Computed values

ZrN(100)–WSSe monolayer (Se side down) interface / r²SCAN+rVV10 with HSE06 band edges (remark: this method failed a lab check: a barrier's change between two contacts, against spectra) / Schottky barrier Φ$_{n}$ 0.288 eV / Schottky barrier Φ$_{p}$ 1.642 eV
YB$_{2}$/H-terminated diamond(001) Schottky junction / r²SCAN with HSE06 band edges (remark: this method failed its lab check) / Schottky barrier Φ$_{n}$ 4.17 eV / Schottky barrier Φ$_{p}$ 1.13 eV
P-421m AgYTe2(100) on R-3c Ga2O3(10-11) / r²SCAN+rVV10 / work of separation 1.10 J/m² / minimum atom–atom distance between film and substrate 2.11 Å / interfacial dipole shift 0.69 eV
KNbO$_{3}$/AgNbO$_{3}$ interface (substrate: AgNbO$_{3}$(001)) / a dielectric-dependent hybrid + spin-orbit coupling (remark: this method failed a lab check: barrier for electrons) / CBO (AgNbO$_{3}$ relative to KNbO$_{3}$) 0.065 eV
BaSrTi$_{2}$O$_{6}$(100) [I4mm] [perovskite (110)]/LaAlO$_{3}$(10$\bar{1}$4) [R$\bar{3}$c] / r²SCAN+rVV10 with HSE06 band edges / VBO (BaSrTi$_{2}$O$_{6}$ relative to LaAlO$_{3}$) 0.05 eV / CBO (BaSrTi$_{2}$O$_{6}$ relative to LaAlO$_{3}$) -1.89 eV
VNi3 on Si(111) / r²SCAN with HSE06 band edges (remark: this method failed its lab check) / Schottky barrier Φ$_{n}$ 0.51 eV / Schottky barrier Φ$_{p}$ 0.61 eV
F-43m ZnTe(110) on F-43m AlSb(110) / r²SCAN+rVV10 with dielectric-dependent hybrid r²SCAN band edges / VBO (ZnTe relative to AlSb) -0.47 eV
Re(10$\bar{1}$0)–MoSe$_{2}$ monolayer interface / r²SCAN+rVV10 with HSE06 band edges (remark: this method failed a lab check: a barrier's change between two contacts, against spectra) / Schottky barrier Φ$_{n}$ 0.727 eV / Schottky barrier Φ$_{p}$ 1.078 eV
Al$_{x}$Ga$_{1-x}$P (x = 0.3125)/Al$_{x}$Ga$_{1-x}$P (x = 0.1875) interface (substrate: In$_{0.0625}$Ga$_{0.9375}$P(001)) / HSE06 + spin-orbit coupling / CBO (Al$_{0.1875}$Ga$_{0.8125}$P relative to Al$_{0.3125}$Ga$_{0.6875}$P) 0.088 eV / VBO (Al$_{0.3125}$Ga$_{0.6875}$P relative to Al$_{0.1875}$Ga$_{0.8125}$P) -0.076 eV / calculated E$_{g}$(Al$_{0.3125}$Ga$_{0.6875}$P) 2.195 eV / calculated E$_{g}$(Al$_{0.1875}$Ga$_{0.8125}$P) 2.207 eV
P-6m2 TaN(10-10) on I-42d ZnSnSb2(100) / r²SCAN+rVV10 / minimum atom–atom distance between film and substrate 3.03 Å / interfacial dipole shift 0.99 eV
AlN(10$\bar{1}$0)/Ni(111) interface / r²SCAN+rVV10 / equilibrium interfacial distance d$_{0}$ 1.95 Å
crystalline IrW on amorphous HfO2 with 7 O/nm² between them / r2SCAN (remark: a learned potential made the glass) / vacuum work function of the electrode cleaved from the insulator 6.082 eV / work of separation with slabs frozen at the interface geometry 2.328 J/m²